According to MACE-MPA-0 (machine-learned potential), TiHfCa₂Sb₄ (No. 10) has a volume of 27.3 Å³/atom.
According to BEEF-vdW, Ga₃Ir₂ (No. 164) has a volume of 16.4 Å³/atom.
At the PBEsol level, Zn₆HfMg (No. 123) shows a lowest optical phonon at the zone centre (negative if imaginary) of 77.75 cm⁻¹.
At the PBEsol level, Ga₃In₃Lu₂N₈ (No. 156) (lattice fixed to that of Sc₂In₃Ga₃N₈) (remark: without LO-TO splitting) shows a top optical phonon of 717 cm-1.
According to r2SCAN, GeSi₁₀C (No. 156) ((112̄0) plane strained biaxially by +1.5%, remaining dimensions unchanged) (remark: without LO-TO splitting) has a top optical phonon of 716 cm-1.
According to r2SCAN, BaSrFe2C6 (Fm-3m) has a net moment of 0.74 μB/atom.
According to PBEsol, TiSrO₃ (No. 148) has a highest zone-centre vibration of the computed cell of 689.0 cm⁻¹.
According to HSE06, Al₂Ni (No. 11) has a volume of 13.4 Å³/atom.
At the HISS level, Zn2GaAl (C2/m) (at 8 GPa) shows a lowest optical phonon at the zone centre (negative if imaginary) of 89.66 cm⁻¹.
According to HSE06, PtSrH₂ (No. 166) has a calculated band gap of 1.85 eV.
At the PET-OMat-S+D3(BJ) (machine-learned potential) level, Pt₂SnS₂Se₄ (No. 5) (remark: doubtful: it relaxed to a cell whose proportions differ from the given one's by over 8%) shows a lowest optical phonon at the zone centre (negative if imaginary) of 68.29 cm⁻¹.
At the r2SCAN level, Cu₂GeS₂Se (No. 44) (biaxially strained by +1% in the (001) plane) shows a density of states within about 0.2 eV of the Fermi level of 0.045 states/eV per atom, an energy relative to the unstrained cell of 1.139 meV/atom and a mean in-plane stress, positive in tension of 0.927 GPa.